Simulation summary

[DFT-r2SCAN] AlTa2W5 in Pm: theoretical density = 16.69 g/cm³, avg. NN distance rNN = 2.734 Å, unit-cell parameter a = 5.511 Å, b-axis lattice constant = 4.499 Å, cell parameter along the c axis = 5.532 Å, β (conventional cell) = 108.4 degrees
[DFT-r2SCAN] TlSbF4 in C2 (remark: doubtful: two programs disagree under PBEsol): mh* (harmonic average over directions) = 1.774 m_e, Poisson's ratio from the Hill-averaged bulk and shear moduli = 0.330, S-wave velocity of the polycrystalline material = 1.116 km s⁻¹, θD from elastic constants = 139.3 K
[DFT-r2SCAN] Sc3Y2Ga2N7 in R3m, at 12 GPa: computed bandgap = 0.70 eV
[SevenNet-l3i5 (machine-learned potential)] Zr4Ti4Ag3Au in I4mm: lowest zone-center optical phonon frequency (negative if imaginary) = 37.71 cm-1